Computed values

isolated Co⁰–As⁰ atom pair, energetically lowest electronic state obtained | scalar-relativistic r2SCAN | ε_HOMO(R = 2 Å): -5.07 eV
isolated Mn⁰–Ga⁰ atom pair, energetically lowest electronic state obtained | scalar-relativistic r2SCAN | ε_HOMO(R = 0.6 Å): -4.96 eV | ε_HOMO(R = 0.7 Å): -4.86 eV | ε_HOMO(R = 0.8 Å): -4.53 eV | ε_HOMO(R = 0.9 Å): -4.36 eV | ε_HOMO(R = 1 Å): -4.21 eV | ε_HOMO(R = 1.1 Å): -4.12 eV
isolated Mg⁰–Cl⁰ atom pair, energetically lowest electronic state obtained | scalar-relativistic r2SCAN | ε_HOMO(R = 0.125 Å): -4.13 eV | ε_HOMO(R = 0.15 Å): -4.50 eV | ε_HOMO(R = 0.2 Å): -5.03 eV | ε_HOMO(R = 0.25 Å): -5.30 eV | ε_HOMO(R = 0.3 Å): -4.21 eV | ε_HOMO(R = 0.35 Å): -5.34 eV
isolated C⁰–Ru⁰ atom pair, energetically lowest electronic state obtained | scalar-relativistic r2SCAN | ε_HOMO(R = 0.45 Å): -4.20 eV | ε_HOMO(R = 0.5 Å): -4.08 eV | ε_HOMO(R = 0.6 Å): -3.93 eV | ε_HOMO(R = 0.7 Å): -3.47 eV | ε_HOMO(R = 0.8 Å): -3.58 eV | ε_HOMO(R = 0.9 Å): -3.57 eV
isolated He⁰–Ca⁰ atom pair, energetically lowest electronic state obtained | scalar-relativistic r2SCAN | ε_HOMO(R = 1.2 Å): -3.52 eV | ε_HOMO(R = 1.3 Å): -3.47 eV | ε_HOMO(R = 1.4 Å): -3.43 eV | ε_HOMO(R = 1.5 Å): -3.41 eV | ε_HOMO(R = 1.6 Å): -3.39 eV | ε_HOMO(R = 1.8 Å): -3.39 eV
isolated S⁰–Xe⁰ atom pair, energetically lowest electronic state obtained | scalar-relativistic r2SCAN | ε_HOMO(R = 0.25 Å): -1.96 eV | ε_HOMO(R = 0.3 Å): -3.66 eV | ε_HOMO(R = 0.35 Å): -2.71 eV | ε_HOMO(R = 0.4 Å): -2.94 eV | ε_HOMO(R = 0.45 Å): -3.05 eV | ε_HOMO(R = 0.5 Å): -3.11 eV
isolated Ti⁰–Br⁰ atom pair, energetically lowest electronic state obtained | scalar-relativistic r2SCAN | ε_HOMO(R = 0.25 Å): -1.44 eV | ε_HOMO(R = 0.3 Å): -2.54 eV | ε_HOMO(R = 0.35 Å): -2.63 eV | ε_HOMO(R = 0.4 Å): -3.49 eV | ε_HOMO(R = 0.45 Å): -3.48 eV | ε_HOMO(R = 0.5 Å): -3.38 eV
isolated Ne⁰–Rb⁰ atom pair, energetically lowest electronic state obtained | scalar-relativistic r2SCAN | ε_HOMO(R = 0.5 Å): -3.44 eV | ε_HOMO(R = 0.6 Å): -2.38 eV | ε_HOMO(R = 0.7 Å): -1.39 eV | ε_HOMO(R = 0.8 Å): -2.41 eV | ε_HOMO(R = 0.9 Å): -2.45 eV | ε_HOMO(R = 1 Å): -2.47 eV
isolated Co⁰–Pd⁰ atom pair, energetically lowest electronic state obtained | scalar-relativistic r2SCAN | ε_HOMO(R = 1.3 Å): -4.11 eV | ε_HOMO(R = 1.4 Å): -4.01 eV | ε_HOMO(R = 1.5 Å): -3.84 eV | ε_HOMO(R = 1.6 Å): -3.43 eV | ε_HOMO(R = 1.8 Å): -3.96 eV | ε_HOMO(R = 2 Å): -4.44 eV
isolated F⁰–Na⁰ atom pair, energetically lowest electronic state obtained | scalar-relativistic r2SCAN | ε_HOMO(R = 0.8 Å): -3.79 eV | ε_HOMO(R = 0.9 Å): -3.43 eV | ε_HOMO(R = 1 Å): -3.06 eV | ε_HOMO(R = 1.1 Å): -2.96 eV | ε_HOMO(R = 1.2 Å): -3.50 eV | ε_HOMO(R = 1.3 Å): -4.27 eV
isolated B⁰–N⁰ atom pair, energetically lowest electronic state obtained | scalar-relativistic r2SCAN | ε_HOMO(R = 0.25 Å): -3.75 eV | ε_HOMO(R = 0.3 Å): -4.14 eV | ε_HOMO(R = 0.35 Å): -4.53 eV | ε_HOMO(R = 0.4 Å): -4.87 eV | ε_HOMO(R = 0.45 Å): -5.16 eV | ε_HOMO(R = 0.5 Å): -5.40 eV
isolated Li⁰–O⁰ atom pair, energetically lowest electronic state obtained | scalar-relativistic r2SCAN | ε_HOMO(R = 0.05 Å): -2.94 eV | ε_HOMO(R = 0.07 Å): -2.87 eV | ε_HOMO(R = 0.1 Å): -2.77 eV | ε_HOMO(R = 0.125 Å): -2.67 eV | ε_HOMO(R = 0.15 Å): -2.61 eV | ε_HOMO(R = 0.2 Å): -2.69 eV
isolated He⁰–Cl⁰ atom pair, energetically lowest electronic state obtained | scalar-relativistic r2SCAN | ε_HOMO(R = 0.25 Å): -2.00 eV | ε_HOMO(R = 0.3 Å): -2.64 eV | ε_HOMO(R = 0.35 Å): -3.29 eV | ε_HOMO(R = 0.4 Å): -3.53 eV | ε_HOMO(R = 0.45 Å): -3.53 eV | ε_HOMO(R = 0.5 Å): -3.45 eV
isolated Y⁰–Ag⁰ atom pair, energetically lowest electronic state obtained | scalar-relativistic r2SCAN | ε_HOMO(R = 2.2 Å): -3.53 eV | ε_HOMO(R = 2.4 Å): -3.60 eV
isolated Rh⁰–In⁰ atom pair, energetically lowest electronic state obtained | scalar-relativistic r2SCAN | ε_HOMO(R = 0.8 Å): -5.57 eV | ε_HOMO(R = 0.9 Å): -5.79 eV | ε_HOMO(R = 1 Å): -5.33 eV | ε_HOMO(R = 1.1 Å): -4.92 eV | ε_HOMO(R = 1.2 Å): -4.39 eV | ε_HOMO(R = 1.3 Å): -4.21 eV
an isolated pair of neutral P and In atoms, lowest electronic state found | scalar-relativistic r2SCAN | ε_HOMO(R = 1.2 Å): -6.87 eV | ε_HOMO(R = 1.3 Å): -6.68 eV | ε_HOMO(R = 1.4 Å): -6.50 eV | ε_HOMO(R = 1.5 Å): -6.31 eV | ε_HOMO(R = 1.6 Å): -6.12 eV | ε_HOMO(R = 1.8 Å): -5.75 eV
isolated Ag⁰–Te⁰ atom pair, energetically lowest electronic state obtained | scalar-relativistic r2SCAN | ε_HOMO(R = 0.35 Å): -4.62 eV | ε_HOMO(R = 0.4 Å): -4.87 eV | ε_HOMO(R = 0.45 Å): -4.59 eV | ε_HOMO(R = 0.5 Å): -3.79 eV | ε_HOMO(R = 0.6 Å): -3.46 eV | ε_HOMO(R = 0.7 Å): -2.39 eV
isolated Ne⁰–As⁰ atom pair, energetically lowest electronic state obtained | scalar-relativistic r2SCAN | ε_HOMO(R = 0.45 Å): -5.20 eV | ε_HOMO(R = 0.5 Å): -5.23 eV | ε_HOMO(R = 0.6 Å): -4.43 eV | ε_HOMO(R = 0.7 Å): -4.57 eV | ε_HOMO(R = 0.8 Å): -3.98 eV | ε_HOMO(R = 0.9 Å): -3.77 eV
isolated B⁰–Cu⁰ atom pair, energetically lowest electronic state obtained | scalar-relativistic r2SCAN | ε_HOMO(R = 1.4 Å): -4.31 eV | ε_HOMO(R = 1.5 Å): -4.91 eV | ε_HOMO(R = 1.6 Å): -4.96 eV
an isolated pair of neutral Cr and Fe atoms, lowest electronic state found | scalar-relativistic r2SCAN | ε_HOMO(R = 0.5 Å): -4.51 eV | ε_HOMO(R = 0.6 Å): -4.04 eV | ε_HOMO(R = 0.7 Å): -4.12 eV | ε_HOMO(R = 0.8 Å): -4.27 eV | ε_HOMO(R = 0.9 Å): -3.36 eV | ε_HOMO(R = 1 Å): -3.38 eV
isolated Hg⁰–Pb⁰ atom pair, energetically lowest electronic state obtained | scalar-relativistic r2SCAN | ε_HOMO(R = 1 Å): -7.31 eV | ε_HOMO(R = 1.1 Å): -6.57 eV | ε_HOMO(R = 1.2 Å): -5.68 eV | ε_HOMO(R = 1.3 Å): -5.04 eV | ε_HOMO(R = 1.4 Å): -5.32 eV | ε_HOMO(R = 1.5 Å): -5.55 eV
isolated Mn⁰–Cs⁰ atom pair, energetically lowest electronic state obtained | scalar-relativistic r2SCAN | ε_HOMO(R = 0.7 Å): -4.89 eV | ε_HOMO(R = 0.8 Å): -4.38 eV | ε_HOMO(R = 0.9 Å): -4.65 eV | ε_HOMO(R = 1 Å): -5.52 eV | ε_HOMO(R = 1.1 Å): -4.98 eV | ε_HOMO(R = 1.2 Å): -4.87 eV
isolated Sc⁰–Os⁰ atom pair, energetically lowest electronic state obtained | scalar-relativistic r2SCAN | ε_HOMO(R = 1.3 Å): -3.22 eV | ε_HOMO(R = 1.4 Å): -3.37 eV | ε_HOMO(R = 1.5 Å): -3.61 eV | ε_HOMO(R = 1.6 Å): -3.90 eV | ε_HOMO(R = 1.8 Å): -4.04 eV | ε_HOMO(R = 2 Å): -3.79 eV
an isolated pair of neutral Y and W atoms, lowest electronic state found | scalar-relativistic r2SCAN | ε_HOMO(R = 0.35 Å): -3.60 eV | ε_HOMO(R = 0.4 Å): -2.71 eV | ε_HOMO(R = 0.45 Å): -4.56 eV | ε_HOMO(R = 0.5 Å): -4.77 eV | ε_HOMO(R = 0.6 Å): -4.19 eV | ε_HOMO(R = 0.7 Å): -4.21 eV
isolated Kr⁰–Xe⁰ atom pair, energetically lowest electronic state obtained | scalar-relativistic r2SCAN | ε_HOMO(R = 3.5 Å): -8.29 eV | ε_HOMO(R = 3.75 Å): -8.44 eV
isolated Si⁰–Pd⁰ atom pair, energetically lowest electronic state obtained | scalar-relativistic r2SCAN | ε_HOMO(R = 0.5 Å): -5.73 eV | ε_HOMO(R = 0.6 Å): -6.25 eV | ε_HOMO(R = 0.7 Å): -5.75 eV | ε_HOMO(R = 0.8 Å): -5.07 eV | ε_HOMO(R = 0.9 Å): -4.86 eV | ε_HOMO(R = 1 Å): -4.33 eV
isolated H⁰–Pd⁰ atom pair, energetically lowest electronic state obtained | scalar-relativistic r2SCAN | ε_HOMO(R = 0.25 Å): -4.86 eV | ε_HOMO(R = 0.3 Å): -4.88 eV | ε_HOMO(R = 0.35 Å): -4.91 eV | ε_HOMO(R = 0.4 Å): -4.93 eV | ε_HOMO(R = 0.45 Å): -4.95 eV | ε_HOMO(R = 0.5 Å): -4.96 eV
isolated Ti⁰–Hg⁰ atom pair, energetically lowest electronic state obtained | scalar-relativistic r2SCAN | ε_HOMO(R = 1.3 Å): -3.68 eV | ε_HOMO(R = 1.4 Å): -3.53 eV | ε_HOMO(R = 1.5 Å): -4.13 eV | ε_HOMO(R = 1.6 Å): -3.94 eV | ε_HOMO(R = 1.8 Å): -3.79 eV | ε_HOMO(R = 2 Å): -3.74 eV
isolated Rh⁰–Lu⁰ atom pair, energetically lowest electronic state obtained | scalar-relativistic r2SCAN | ε_HOMO(R = 1.4 Å): -3.54 eV | ε_HOMO(R = 1.5 Å): -3.71 eV | ε_HOMO(R = 1.6 Å): -3.87 eV | ε_HOMO(R = 1.8 Å): -4.25 eV | ε_HOMO(R = 2 Å): -4.48 eV
isolated Al⁰–Zn⁰ atom pair, energetically lowest electronic state obtained | scalar-relativistic r2SCAN | ε_HOMO(R = 0.2 Å): -3.86 eV | ε_HOMO(R = 0.25 Å): -3.10 eV | ε_HOMO(R = 0.3 Å): -3.10 eV | ε_HOMO(R = 0.35 Å): -3.34 eV | ε_HOMO(R = 0.4 Å): -4.43 eV | ε_HOMO(R = 0.45 Å): -5.68 eV
an isolated pair of neutral P and Ru atoms, lowest electronic state found | scalar-relativistic r2SCAN | ε_HOMO(R = 1.8 Å): -4.44 eV | ε_HOMO(R = 2 Å): -4.44 eV
isolated As⁰–Xe⁰ atom pair, energetically lowest electronic state obtained | scalar-relativistic r2SCAN | ε_HOMO(R = 0.3 Å): -3.09 eV | ε_HOMO(R = 0.35 Å): -1.92 eV | ε_HOMO(R = 0.4 Å): -2.61 eV | ε_HOMO(R = 0.45 Å): -3.87 eV | ε_HOMO(R = 0.5 Å): -2.92 eV | ε_HOMO(R = 0.6 Å): -3.77 eV